AuRhMg2 (P4/mmm, #123) by HSE06 (remark: doubtful: it includes the strain energy of another functional's geometry) => formation energy -0.66 eV/atom
TiSe3 (P21/m) by r2SCAN+D3(BJ) => formation energy -0.97 eV/atom
Cr2Ti2C3 (C2/m, #12) by HSE06 (remark: doubtful: it includes the strain energy of another functional's geometry) => formation energy -0.30 eV/atom
GaCoRuGe (F-43m, #216) by HSE06 (remark: doubtful: it includes the strain energy of another functional's geometry) => formation energy -0.18 eV/atom
ZnCPN (Fdd2, #43) by HSE06 => formation energy 0.19 eV/atom
PdNb6Ta5 (Immm, #71) by r2SCAN => formation energy -0.05 eV/atom
Ag5IrSc6 (Cmmm, #65) by HSE06 (remark: doubtful: it includes the strain energy of another functional's geometry) => formation energy -0.45 eV/atom
Ga2Al2InSb5 (Imm2, #44) by PBEsol => formation energy -0.10 eV/atom
Ga2AgSc2 (P4/mbm, #127) by vdW-DF3-opt2 (remark: doubtful: it includes the strain energy of another functional's geometry) => formation energy -0.55 eV/atom
Pt2Co3Ni2Al7 (P2/m) by LDA (remark: doubtful: it includes the strain energy of another functional's geometry) => formation energy -0.72 eV/atom
AgNa2AsS4 (Pmn2_1, #31) by LDA (remark: doubtful: it includes the strain energy of another functional's geometry) => formation energy -0.54 eV/atom
Pt4SeS3 (Pm-3m, #221) by PBEsol (remark: doubtful) => formation energy -0.03 eV/atom
CaAlF6 (Fm-3m) by WC (remark: doubtful: it includes the strain energy of another functional's geometry) => formation energy -3.15 eV/atom
PtCoFe2La2B4 (C222, #21) by HSE06 => formation energy -0.21 eV/atom
BiSbSe2Te (R3m, #160), sheet, 1 ML by LDA => formation energy -0.18 eV/atom
Hf4LuYC3N3 (P2/m, #10) by SevenNet-l3i5 (machine-learned potential) => formation energy -1.34 eV/atom
Al4InN5 (I-4, #82) by PBEsol+D3 (remark: doubtful: it includes the strain energy of another functional's geometry) => formation energy -1.37 eV/atom
AlIn6P5Sb2 (R3m, #160) by PBEsol => formation energy -0.14 eV/atom
GdCo9Si2 (I41/amd) by SevenNet-0 (machine-learned potential) => formation energy -0.34 eV/atom
Sn6Ge2TeSe7 (I4/mmm, #139) by SG4 => formation energy -0.37 eV/atom
In3PSb2 (P-3m1, #164) by r2SCAN (remark: doubtful: it includes the strain energy of another functional's geometry) => formation energy -0.04 eV/atom
Bi2ZnF12 (P-1, #2) by r2SCAN+D3(BJ) => formation energy -2.11 eV/atom
Al6FeMnSc8 (I4/mmm, #139) by mBEEF (remark: doubtful: it includes the strain energy of another functional's geometry) => formation energy -0.39 eV/atom
Ru4NiAl4Ge (Cm) by PBEsol => formation energy -0.64 eV/atom